When Al5BiP4 (Pmm2) is calculated with r2SCAN+rVV10, the volumetric mass density is 3.62 g/cc, the energy relative to competing phases is 50 meV per atom, the cohesive energy of the solid is 4.08 eV per atom and the DOS at the Fermi level is 0.11 per eV per atom. We ran r²SCAN on tetragonal SrGaO (P4/nmm) and found that its volumetric mass density is 5.27 g/cc, its cohesive energy of the solid is 4.32 eV per atom and its DOS at the Fermi level is 0.162 per eV per atom. We ran r²SCAN on monoclinic NaNi4O8 (C2/m) and found that its volumetric mass density is 5.18 g/cc, its energy relative to competing phases is 33 meV per atom, its cohesive energy of the solid is 4.34 eV per atom and its DOS at the Fermi level is 0.35 per eV per atom. When Ni2Pt3 (P4/m) is calculated with r²SCAN, the volumetric mass density is 17.12 g/cc, the energy relative to competing phases is 30 meV per atom, the cohesive energy of the solid is 5.37 eV per atom and the DOS at the Fermi level is 1.15 per eV per atom.